According to r2SCAN+rVV10//rev-vdW-DF2, CN adsorbed on Al/Ir-terminated IrAl(110) (surface cell area 1.02 nm²) (remark: not checked against measurements) has a Ē_f per adsorbate (θ = 1.0 nm⁻², zero of energy: CH4(g), NH3(g), H2(g)) of 2.39 eV, a Ē_f per adsorbate (θ = 2.0 nm⁻², zero of energy: CH4(g), NH3(g), H2(g)) of 2.31 eV, a Ē_f per adsorbate (θ = 2.9 nm⁻², zero of energy: CH4(g), NH3(g), H2(g)) of 2.28 eV, a Ē_f per adsorbate (θ = 3.9 nm⁻², zero of energy: CH4(g), NH3(g), H2(g)) of 2.30 eV, a Ē_f per adsorbate (θ = 5.9 nm⁻², zero of energy: CH4(g), NH3(g), H2(g)) of 2.40 eV and a Ē_f per adsorbate (θ = 6.8 nm⁻², zero of energy: CH4(g), NH3(g), H2(g)) of 2.48 eV.
According to RPBE//rev-vdW-DF2, atomic nitrogen overlayer on the platinum (111) surface (surface cell area 1.29 nm²) has an E_f per adsorbate at 11.7 nm⁻² (average, referenced to N2(g)) of 1.65 eV and an E_f per adsorbate at 14.8 nm⁻² (average, referenced to N2(g)) of 1.89 eV.